LAK on r2SCAN geometries run on amorphous Ga-Zn oxide (Ga:Zn = 1:1), O atom (bonded to 2 Ga and 1 Zn; 3.24 Å from the defect) at an O vacancy (charge +2; the missing O was bonded to 2 Ga and 2 Zn; nearest metals Ga at 1.9 Å, Zn at 2.2 Å, Zn at 2.3 Å, Ga at 3.3 Å and Zn at 3.6 Å) (remark: such values missed their lab check; a learned potential made the glass; includes a lasting rearrangement of the glass) finished: ¹⁷O NMR quadrupolar coupling parameter C_Q = 5.05 MHz
r2SCAN+rVV10 run on otherwise clean Si0.5Ge0.5(001)-2×1, strained to the lattice of Si (−2.0%), reaction NH* → N* + H* (decomposition of an adsorbed fragment; the group's H moves to a surface Ge atom that is bonded to its site) bridging neighbouring atoms of two dimers in one row (Si and Si), 2.36 nm² cell (remark: one random arrangement of the alloy; the surface rearranged as it relaxed) finished: ZPE correction to the barrier = -0.17 eV, zero-point vibrational energy (ZPVE) correction to the reaction energy = -0.09 eV
HSE06 run on alpha-Al2O3 (R-3c), Cl on O's site next to Y on Al's site, charge +2, spin 1/2, about C1 symmetry, nucleus: O with 4 Al at 1.87 to 2.01 Å, 2.47 Å from the atom with the most spin finished: isotropic ¹⁷O hyperfine constant A_iso = -13.0 MHz, uniaxial hyperfine constant b of the oxygen-17 nucleus (A∥ = a + 2b) = -15.9 MHz, spin-up minus spin-down electron count in the atom's Voronoi cell = 0.089 electrons, integrated s spin density inside the atomic PAW sphere = 0.002 electrons, integrated p spin density inside the atomic PAW sphere = 0.080 electrons
rev-vdW-DF2 run on β-Si3N4(0001) with NH2 and NH coverages of 6.0 and 6.0 nm⁻², band of the scissor of NH2 bonded to Si (2 modes per cell) at the reacting site after the step N-H* + Si(nPr)(OMe)3 → N-Si(nPr)(OMe)2* + MeOH, cell covering 1.5 square nanometres (remark: such values missed their lab check in r2SCAN+rVV10; the product may have lower forms) finished: intensity-weighted harmonic frequency ΣI_iω_i/ΣI_i = 1481 cm⁻¹
LAK on r2SCAN geometries run on amorphous oxide with a metal composition of In:Ga:Zn = 4:1:1, O atom (bonded to 1 In and 3 Zn; 3.92 Å from the defect) at interstitial H (charge +1; as a hydroxyl; nearest metals In at 2.7 Å, Zn at 2.7 Å, Zn at 2.8 Å, In at 2.8 Å and In at 2.9 Å) (remark: such values missed their lab check; a learned potential made the glass) finished: ¹⁷O NMR quadrupolar coupling parameter C_Q = 3.32 MHz
HISS run on C interstitial near the SiO2/Si3N4 interface, 1.3 Å into the amorphous SiO2 from interface 2, bonded to 1 N + 1 O + 1 Si at charge +2, bonded to 1 O + 2 Si at charge -2, Fermi level at the VBM of amorphous Si3N4, against graphite (remark: one site in one model; the defect moves or rebonds away from this site; not checked against measurements) finished: E^f (q = 0) = 2.75 eV
optB86b-vdW on r2SCAN geometries run on ZrB2 (P6/mmm), Zn migration by the vacancy mechanism, on Zr's site, paired with a vacancy of Zr, rich limits set by the pure elements or spontaneous vacancies, ignoring other compounds (remark: the same calculation in r2SCAN missed its lab check; may not be converged with the cell's size; diffusion in real samples may be far faster) finished: Zr-rich activation energy for diffusion via equilibrium vacancies = 9.97 eV, B-rich activation energy for diffusion via equilibrium vacancies = 6.81 eV
r2SCAN run on zinc-blende CdTe, (H(i) + V(Te)) complex, charge -1, C2v symmetry, atom: the defect's H, with 2 Cd as neighbours (remark: the cell may be too small) finished: on-site IFC along the stiffest principal axis (rest of the lattice fixed) = 5.47 eV/Å², self-force constant along the middle principal axis with the rest of the lattice frozen = 1.21 eV/Å², on-site IFC (softest axis, other atoms fixed) = 0.86 eV/Å², H − D isotopic difference in harmonic zero-point vibrational energy (ZPVE) = 41 meV
rev-vdW-DF2//r2SCAN+rVV10 run on TiO2-terminated (001) face of tetragonal SrTiO3, bare to begin with, after each of 9.9 O per nm² is replaced by 2 F, reaction O(surface) + 2 HF(g) → 2 F(surface) + H2O(g), simulation cell with a 1.21 nm² cross-section parallel to the surface (remark: not checked against measurements; a rebuilt layer, which a real surface needn't reach; the slab may be too thin) finished: mean energy of reaction for building up this coverage from zero = -1.95 eV, interval-averaged reaction energy (coverage from 7.4/nm² to the current coverage) = -1.90 eV
binary-encounter-Bethe (BEB) theory on G0W0 levels//ωB97X-D3(BJ) run on gaseous Cr(acac)3, name: tris(acetylacetonato)chromium (remark: not checked against measurements) finished: ionization rate constant Kiz for Maxwellian electrons at Te = 2 eV = 1.6e-15 m³/s, ionization rate constant Kiz for Maxwellian electrons at Te = 3 eV = 1.1e-14 m³/s, ionization rate constant Kiz for Maxwellian electrons at Te = 5 eV = 6.9e-14 m³/s, ionization rate constant Kiz for Maxwellian electrons at Te = 10 eV = 3.5e-13 m³/s
PBEsol on HSE06 geometries run on wurtzite AlN (P6_3mc, no. 186), (V(N) + Zr(Al)) complex, charge -1, spin 1/2, about Cs symmetry, nucleus: Al with 4 N at 1.87 to 1.90 Å, 5.3 Å from the atom with the most spin, mean of 2 alike finished: spin-up minus spin-down electron count in the atom's Voronoi cell = 0.011 electrons
r2SCAN run on amorphous oxide with a metal composition of In:Ga:Zn = 2:1:2, O atom (bonded to 3 In and 1 Zn; 3.63 Å from the defect) at interstitial H (charge +1; as a hydroxyl; nearest metals Zn at 2.5 Å, In at 2.7 Å, Zn at 2.7 Å, In at 2.8 Å and In at 3.5 Å) (remark: such values missed their lab check; a learned potential made the glass; includes a lasting rearrangement of the glass) finished: ¹⁷O NMR quadrupolar coupling parameter C_Q = 2.64 MHz, quadrupolar asymmetry parameter ηQ = 0.38
PBEsol + Kubo-Greenwood run on Rh (Fm-3m), randomly placed Re atoms on Rh sites, 12.0 per 100 lattice sites, atoms at rest, averaged over directions finished: residual resistivity ρ0 = 19.5 μΩ·cm, specific residual resistivity of the defects ρ0/c = 1.6 μΩ cm per % of sites
HSE06 run on interstitial H near the interfaces of the ZrO2/SiO2 stack on Si(001), 2.0 Å from the second SiO2/ZrO2 interface, numbered 3, into amorphous ZrO2, charge +1 bonded to 1 O, charge -1 bonded to 2 Zr (remark: one site in one model) finished: net spin moment, q = +1 = 0.00 Bohr magnetons, length of the shortest bond formed by the H atom, with O, charge state +1 = 0.996 angstrom, IAO charge on the hydrogen atom (q = +1) = 0.36 e
DD-PBE0 on HSE06 geometries run on A-La2O3, (Al(La) + Al(La)) complex, charge +1, spin 1/2, about C1 symmetry, nucleus: La with 7 O at 2.31 to 2.75 Å, 2.75 Å from the atom with the most spin (remark: the isotropic part lacks core polarization) finished: ¹³⁹La isotropic hyperfine coupling constant = -11.6 MHz, lanthanum-139 axial hyperfine parameter b (with A∥ = a + 2b) = 20.3 MHz
r2SCAN run on planar-constrained hexagonal h-GaN with 12.5% of the cations replaced by Li and 25% by Zr, fully relaxed, single Ga30Zr12Li6N48 SQS (remark: not checked against measurements) finished: relative energy (wurtzite phase = 0) = 154.3 meV per formula unit
LAK on r2SCAN geometries run on Si-doped GaAlAs2 (P-4m2, 6.25% of Ga sites substituted, 6.8×10²⁰ cm⁻³), ordered alloy phase, periodic dopants in the neutral charge state, undoped r2SCAN lattice vectors, spin-orbit effects omitted (remark: the same calculation in HSE06 missed its lab check) finished: shift of the absorption onset to higher energy on filling the rigid bands of the undoped host with as many electrons = 0.254 eV, optical mass m_opt of the unperturbed host bands filled to the same electron concentration = 0.354 mₑ, unscreened free-carrier plasma energy from rigid filling of the undoped host's conduction bands to the same electron concentration = 1.63 eV
HSE06 run on C (Fd-3m), S on C's site, charge -1, spin 1/2, about C2v symmetry, nucleus: C with 4 C at 1.53 to 1.58 Å, 2.67 Å from the atom with the most spin, mean of 2 alike (remark: probably depends on the cell's size) finished: ¹³C hyperfine A-tensor eigenvalue closest to zero = 72.3 MHz, ¹³C hyperfine tensor eigenvalue with the second-largest absolute value = 72.9 MHz, largest-magnitude principal value of the ¹³C hyperfine tensor = 74.3 MHz, core-polarization contribution to the ¹³C isotropic hyperfine coupling constant = 1.63 MHz
harmonic transition-state theory on r2SCAN+rVV10//rev-vdW-DF2 run on detachment of the CCHCHCHCH ring from Ni(cyclo[CCHCHCHCH])(NO)* on Ni(111), with the ring and Ni(NO) both remaining adsorbed (remark: the same calculation in rev-vdW-DF2 missed its lab check on barriers; a ligand is bound by another atom than usual; an adsorbate's ring lies on the surface, and has nearly left its metal; close to its periodic image, so may depend on the cell's size) finished: 200 °C forward rate constant, log10(k/s⁻¹) = 0.6, 300 °C forward rate constant, log10(k/s⁻¹) = 2.7, 400 °C forward rate constant, log10(k/s⁻¹) = 4.2
RPBE ΔSCF on r2SCAN+rVV10 geometries run on clean Mo(110) surface, surface Mo atom (bonded to 10 Mo, and to 2 C and Ru of the adsorbate; 0.1 Å above the adsorbate-free surface's top heavy atom) beside intact adsorbed (benzene)(1,3-cyclohexadiene)ruthenium, at a coverage of 0.89/nm² (remark: its lab check passed, but had no case like this; partly dissociated, with a bond stretched by over 18%) finished: molybdenum 3d5/2 core-electron binding energy shift (ΔCEBE) from the same level in the substrate = -0.11 eV
r2SCAN+rVV10 run on a shorted capacitor of polar (Pca21) Hf0.5Zr0.5O2 (001) between Ta-ended TaN(111) electrodes, 8 cation planes thick, ordered alloy, rock-salt TaN strained to fit the film, abrupt single-domain model, polarization counted from cubic fluorite, with 1 O added for each outermost cation at its top interface, polarized toward the top interface, planes counted from the interface that the polarization points away from (remark: not checked against measurements; an electrode reconstructed) finished: out-of-plane polar cation–anion displacement in cation layer 8 = 0.16 angstrom
optB88-vdW//rev-vdW-DF2 run on Al(CH3)3* on Ru(0001) bearing 3.1 pre-adsorbed N,N′-dimethylacetamidinate (Me-amd) ligands per nm², 1.59 nm² cell, Me-amd: N,N'-dimethylacetamidinate (remark: the same calculation in rev-vdW-DF2 missed its lab check on clean surfaces; a pose with a barely broken bond is lower; an adsorbed state may be short-lived; it may split as it lands; the clean surface's cell may differ in width; it binds differently on the clean surface) finished: coverage-induced change in adsorption energy from the clean surface (positive if weaker) = 1.09 eV
TASK run on a Si vacancy near the interface of Si3N4 on Si(001), 9.3 Å into the Si from interface 1, at a site bonded to 4 Si (remark: one site in one model; a nearby site is lower; a lower state of another sort isn't counted; the defect moves or rebonds away from this site; the same calculation in HSE06 missed its lab check) finished: defect level (0/-1) above EV of silicon = 0.41 eV
HSE06 on r2SCAN geometries run on a-In-Zn-O (cation ratio In:Zn = 1:1), O atom (bonded to 2 In and 2 Zn; 3.82 Å from the defect) at interstitial H (charge +1; as a hydroxyl; nearest metals Zn at 2.3 Å, Zn at 2.3 Å, Zn at 2.6 Å, In at 2.6 Å and In at 2.8 Å) (remark: such values missed their lab check; a learned potential made the glass) finished: ¹⁷O NMR quadrupolar coupling parameter C_Q = 3.59 MHz